{"compound": "tetragonal Ga3MgRh4Sr2", "space_group": "P-4m2, no. 115", "method": "r2SCAN", "nearest neighbours (Rh–Ga) [Å]": 2.48, "nearest neighbours (Mg–Rh) [Å]": 2.56, "nearest neighbours (Sr–Rh) [Å]": 3.26}
{"compound": "monoclinic Hf2N6Sc3Zr", "space_group": "C2/m, no. 12", "method": "r2SCAN", "colour CIELAB (L*)": 85, "colour CIELAB (a*)": 2, "colour CIELAB (b*)": 92, "colour CIELAB (C*)": 92}
{"compound": "monoclinic Fe6GeNi", "space_group": "C2/m, no. 12", "method": "r2SCAN", "plasma frequency [eV]": 5.32, "rms Fermi velocity [×10⁵ m/s]": 4.26, "resistivity times mean free path [×10⁻¹⁶ Ω m²]": 10.7, "lowest plasma frequency [eV]": 4.87, "highest plasma frequency [eV]": 5.61, "resistivity times mean free path along best axis [×10⁻¹⁶ Ω m²]": 9.36}
{"compound": "rhombohedral Ca3Cu7Pd2", "space_group": "R-3m, no. 166", "method": "r2SCAN", "colour CIELAB (L*)": 79, "colour CIELAB (a*)": 3, "colour CIELAB (b*)": 4, "colour CIELAB (C*)": 5}
{"compound": "orthorhombic IMgNZn", "space_group": "Pnma, no. 62", "method": "r2SCAN", "formation energy [eV/atom]": -0.70}
{"compound": "monoclinic Ca4NPd", "space_group": "C2/c, no. 15", "method": "r2SCAN", "formation energy [eV/atom]": -0.62}
{"compound": "Zn2OS", "space_group": "I-42d", "observed": "ZnO0.5S0.5 (alloy): band gap 2.6 eV (films by pulsed laser deposition and ALD)", "method": "GW (G0W0 from r²SCAN)", "computed band gap [eV]": 2.85}
{"compound": "CsCu2PtCl8", "space_group": "R-3", "method": "r²SCAN+U+rVV10", "site moments (Cu) [μB]": 0.31, "site moments (Pt) [μB]": -0.04}